First-principles data

Within GGA-PBE, a phosphorus atom occupying a selenium lattice site (P_Se) (next to 3 Pt) in HfPtSe₄ (P-3m1, #164) (substitution level 1/16) (remark: doubtful: it includes the strain energy of another functional's geometry) is found to have a ΔE_sub of 0.78 eV.

Within optB88-vdW, the (001) face of C11b tungsten disilicide (7.8 Å thick layer) (remark: doubtful: it includes the strain energy of another functional's geometry) is found to have a surface energy σ of 2.43 J m-2.

The (001) face of HfTiO₄ (hafnium titanate) (P2/c, #13) (5.1 Å thick layer) was studied in GGA-PBE, where its average nearest-neighbor distance ⟨dNN⟩ equals 1.914 Å, its film thickness measured between the outermost atomic centers equals 3.602 Å and its minimum distance between any two atoms equals 1.796 Å.

The (110) face of TiSnTe₄ (Imma, #74) (11.4 Å thick layer) was studied in GGA-PBE, where its average nearest-neighbor distance ⟨dNN⟩ equals 2.747 Å, its film thickness measured between the outermost atomic centers equals 11.45 Å and its minimum distance between any two atoms equals 2.635 Å.

Within PBE+D3, a neutral bismuth antisite on the antimony site (Bi_Sb) (site 3 of 3) in BiSb₃Te₆ (Cm, #8) (simulation box of 30 atoms) is found to have an electronic DOS in a window of about ±0.4 eV centered on the Fermi energy of 0.182 states/eV per atom.

A (110) film of GaP (about 12 Å thick, with N for the outermost P) was studied in GGA-PBE, where its WF equals 4.86 eV.

Within r²SCAN+rVV10, an ultrathin sheet of HfSnS₂Se₂ (Pm, #6) (layer count 2) (remark: doubtful) is found to have a WF of 6.31 eV.

The (100) face of Hf₄CN (Cmmm, #65) (15.2 Å thick layer) was studied in GGA-PBE, where its electronic DOS in a window of about ±0.2 eV centered on the Fermi energy equals 0.603 states/eV per atom.

The (100) face of Hf₃ZrTi₂N₆ (C2/m, #12) (9.4 Å thick layer) was studied in r²SCAN, where its surface energy σ equals 2.93 J m-2.

Within PET-OMat-S (machine-learned potential), GdNiSi (P4/nmm) is found to have a c44 of 48.64 GPa, a ν (Hill average) of 0.277, a vL (polycrystal) of 4.440 km s⁻¹, a polycrystalline shear wave velocity of 2.467 km s⁻¹ and a θD from the mean sound velocity of 311.6 K.

Within MACE-MPA-0 (machine-learned potential), the (10-10) face of HfTa₂C₃ (P-3m1, #164) (8.3 Å thick layer) is found to have a surface energy σ of 3.38 J m-2.

Within GGA-PBE, Pb substituting for Al in Ga3AlP3As (Amm2) (1 in 4) (remark: doubtful) is found to have a ΔE_sub of 2.51 eV.

Within DFT-LDA, the (100) surface of Cs2TiBrICl4 (I4mm) (14.8 Å film) is found to have an E_vac − E_CBM of 5.04 eV.

A neutral sulfur antisite on the molybdenum site (S_Mo) in TaMoS₄ (P-6m2, #187) (simulation box of 24 atoms) was studied in PBE+D3(BJ), where its average outward displacement of the defect's nearest neighbors equals 0.050 Å and its maximum host-atom displacement equals 0.079 Å.

The (11-20) face of SrCaO₂ (P-6m2, #187) (8.5 Å thick layer) was studied in HSE06+D3(BJ), where its theoretical VBM–CBM gap equals 1.90 eV.

Within GGA-PBEsol, HfWO₄ (Pc, #7) is found to have an electronic DOS in a window of about ±0.4 eV centered on the Fermi energy of 0.337 states/eV per atom.